First-principles data

We ran rev-vdW-DF2 on NH2 adsorbed on Ru(0001) precovered with 1.9 Me-amd per nm² (1.59 nm² cell, Me-amd: N,N'-dimethylacetamidinate) and found that its d_min(N–Ru), adsorbate N to surface Ru is 2.12 angstrom and its d_max(N-H) within the adsorbate is 1.03 angstrom.